| Formula | System | Functional | Remark | BE(C 1s) relative to E_vac of the surface prior to adsorption (single-line experimental calibration) [eV] |
|---|---|---|---|---|
| amorphous SiO2 with 4.1 Si-CH3 per nm² | surface C atom (bonded to 3 H, and to Cl of the adsorbate; 0.9 Å below the adsorbate-free surface's top heavy atom) beside reacted Cl2 (split into CH3Cl (with CH3 from the slab, with no bond to the surface) and Cl (on Si)), coverage 0.69 per nm² | r²SCAN ΔSCF on r²SCAN+rVV10 geometries | its lab check passed, but had no case like this; one small patch, and a learned potential made the glass; other products may be lower | 291.20 |